[GGA-PBEsol] trigonal RbCrSe2 in P-3m1, No. 164, (11-20) surface plane, 7.6 Å film: max. atomic spin moment ms = 2.826 μ_B